Na₃Pt₁₀Si₅ [No. 155], silver-for-platinum substitution (Ag_Pt) (site 1 of 3), sublattice concentration 1/20; HISS; D(E) averaged from about 0.4 eV below to about 0.4 eV above EF 0.212 states/eV per atom